Calculated properties

BaDy2NiO5 (space group Immm), (100) surface, 5.6 Å film by DFT-PBEsol (remark: doubtful: the cells may be in different spin or electronic states, so their differences needn't come from the stated change) => electron work function 2.82 eV
Nb3Ru (space group Cmcm), (001) surface, 4.5 Å film by DFT-HSE06 => electron work function 4.29 eV